DFT results

Task: estimate the AM05+U result for antiperovskite Sc3InN (Pm-3m).
Answer: density of states within about 0.2 eV of the Fermi level 0.466 states/eV per atom

Task: estimate the HSE12 result for magnesium scandium oxide (MgSc₃O) (No. 221) (under +4.5% shear between [110] and [001]).
Answer: density of states within about 0.2 eV of the Fermi level 0.401 states/eV per atom, energy relative to the unstrained cell 9.951 meV/atom and shear stress 3.933 GPa

Task: estimate the DFT (PBEsol) result for Ca2PtAuP2 (P-6m2).
Answer: density of states within about 0.2 eV of the Fermi level 0.272 states/eV per atom

Q: What does MS-PBEl give for dinickel boride (Ni₂B) (No. 140) (external pressure of 3 GPa)?
A: The density of states within about 0.2 eV of the Fermi level is 0.585 states/eV per atom.

Q: What does vdW-DF-C09 give for scandium antimonide (ScSb₂) (No. 140)?
A: The density of states within about 0.2 eV of the Fermi level is 0.723 states/eV per atom.

In the lab, FeGe2 (I4/mcm) at ambient pressure shows an ordered moment of 1 μB (for Fe, 4.2 K, approximate).
Q: What does HSE06 hybrid DFT give for iron digermanide (FeGe₂) (No. 140) (external pressure of 3 GPa)?
A: The density of states within about 0.2 eV of the Fermi level is 0.220 states/eV per atom, the spin polarisation near the Fermi level is 45.94 % and the largest spin moment on one atom is 2.581 μB.

Q: What does r2SCAN meta-GGA give for yttrium nitride (Y₂N) (No. 166) (at the lattice parameters of In₂N)?
A: The density of states within about 0.2 eV of the Fermi level is 0.810 states/eV per atom.

Task: estimate the AM05 result for ScAu4Zn3 (P4/mmm).
Answer: density of states within about 0.2 eV of the Fermi level 0.331 states/eV per atom

Task: estimate the DFT-LDA result for SrAgZn₂Al intermetallic (No. 44).
Answer: density of states within about 0.2 eV of the Fermi level 0.526 states/eV per atom

Q: What does HSE06+D3(BJ) give for NbSnS2Se2 (P-6m2) (at 1.5 GPa)?
A: The density of states within about 0.2 eV of the Fermi level is 0.421 states/eV per atom.

Task: estimate the MS2 result for Hf₄C₃N (No. 221).
Answer: density of states within about 0.2 eV of the Fermi level 0.172 states/eV per atom

Q: What does TM give for TaAu₂ intermetallic (No. 139)?
A: The density of states within about 0.2 eV of the Fermi level is 0.686 states/eV per atom and the mean Fermi velocity is 3.830 10⁵ m/s.

Task: estimate the r2SCAN+D3(BJ) result for Sc₅Rh intermetallic (No. 12).
Answer: density of states within about 0.2 eV of the Fermi level 1.165 states/eV per atom

Q: What does DFT (PBEsol) give for Hf₂NbGa intermetallic (No. 123)?
A: The density of states within about 0.2 eV of the Fermi level is 0.977 states/eV per atom, the mean Fermi velocity is 3.623 10⁵ m/s, the shear modulus (Hill average) is 47.75 GPa, the Young's modulus (Hill average) is 127.6 GPa, the elastic constant C11 is 172.0 GPa and the elastic constant C12 is 133.3 GPa.

Q: What does DFT-LDA give for Ru₅GeSi₄ (No. 123)?
A: The density of states within about 0.2 eV of the Fermi level is 0.107 states/eV per atom.

Q: What does r2SCAN meta-GGA give for BaMgSn intermetallic (No. 129)?
A: The density of states within about 0.2 eV of the Fermi level is 0.098 states/eV per atom.

Q: What does optB88-vdW give for SrPt4Ag (F-43m)?
A: The density of states within about 0.2 eV of the Fermi level is 0.618 states/eV per atom.

Q: What does BLYP+SOC give for PtNO₂F₆ (No. 65) (remark: doubtful: the run may have ended in a false, metastable or unconverged electronic or spin state)?
A: The density of states within about 0.2 eV of the Fermi level is 0.552 states/eV per atom and the largest spin moment on one atom is 0.009 μB.

Task: estimate the optB88-vdW+U result for KSrHf2O6 (P4/mmm).
Answer: density of states within about 0.2 eV of the Fermi level 0.554 states/eV per atom

Task: estimate the rVV10 result for Pt2S3Te (P3m1).
Answer: density of states within about 0.2 eV of the Fermi level 0.229 states/eV per atom, shear modulus (Hill average) 30.97 GPa, Young's modulus (Hill average) 77.49 GPa, elastic constant C11 164.2 GPa, elastic constant C12 52.39 GPa and elastic constant C13 34.99 GPa

Task: estimate the DFT (PBEsol) result for MoAg intermetallic (No. 11).
Answer: density of states within about 0.2 eV of the Fermi level 0.531 states/eV per atom, shear modulus (Hill average) 67.38 GPa, Young's modulus (Hill average) 179.7 GPa, Drude plasma energy (mean over directions) 5.142 eV, resistivity times mean free path, ρλ (mean over directions) 10.78 10⁻¹⁶ Ω m² and Poisson's ratio (Hill average) 0.333

Task: estimate the PBEsol+SOC result for magnesium nickel arsenide (Mg₂Ni₃As) (No. 166).
Answer: density of states within about 0.2 eV of the Fermi level 0.538 states/eV per atom

Q: What does BEEF-vdW give for IrNi₅ intermetallic (No. 65)?
A: The density of states within about 0.2 eV of the Fermi level is 1.556 states/eV per atom, the spin polarisation near the Fermi level is -48.29 % and the largest spin moment on one atom is 0.681 μB.

Q: What does DFT (PBEsol) give for zirconium selenide (Zr₂Se) (No. 194) ((112̄0) biaxial strain, ε = +1.5%)?
A: The density of states within about 0.2 eV of the Fermi level is 0.558 states/eV per atom, the energy relative to the unstrained cell is 6.431 meV/atom and the mean in-plane stress, positive in tension is 3.189 GPa.

Q: What does r2SCAN meta-GGA give for NbRuCo₂ intermetallic (No. 123)?
A: The density of states within about 0.2 eV of the Fermi level is 0.911 states/eV per atom, the mean Fermi velocity is 3.512 10⁵ m/s, the shear modulus (Hill average) is 135.0 GPa, the Young's modulus (Hill average) is 346.5 GPa, the elastic constant C11 is 382.7 GPa and the elastic constant C12 is 239.1 GPa.

Task: estimate the optB88-vdW result for Cd₃Sn₂Se₂Te₃ (No. 160).
Answer: density of states within about 0.2 eV of the Fermi level 0.179 states/eV per atom

Task: estimate the AM05+SOC result for magnesium palladium antimonide (Mg₂Pd₃Sb) (No. 164) ((0001) biaxial strain, ε = -2.4%).
Answer: density of states within about 0.2 eV of the Fermi level 0.356 states/eV per atom

Q: What does WC give for strontium magnesium platinum germanide (SrMgPtGe₂) (No. 119) ((001) biaxial strain, ε = +0.75%)?
A: The density of states within about 0.2 eV of the Fermi level is 0.356 states/eV per atom.

Task: estimate the HSE06 hybrid DFT result for La₃In₂Ga intermetallic (No. 164).
Answer: density of states within about 0.2 eV of the Fermi level 0.334 states/eV per atom

Task: estimate the SOGGA result for RhPdZnAl (P4mm) (-1.5% uniaxial strain along [110]).
Answer: density of states within about 0.2 eV of the Fermi level 0.340 states/eV per atom, mean Fermi velocity 5.587 10⁵ m/s, energy relative to the unstrained cell 2.327 meV/atom and uniaxial stress, positive in tension -3.034 GPa

Q: What does GAM give for cadmium tungsten nitride (CdWN₂) (No. 194)?
A: The density of states within about 0.2 eV of the Fermi level is 0.192 states/eV per atom.

Q: What does r2SCAN+SOC give for orthorhombic nickel germanide (ε_biax = +1.6% in the (010) plane, all other strains zero)?
A: The density of states within about 0.2 eV of the Fermi level is 0.324 states/eV per atom, the energy relative to the unstrained cell is 6.366 meV/atom and the mean in-plane stress, positive in tension is 4.646 GPa.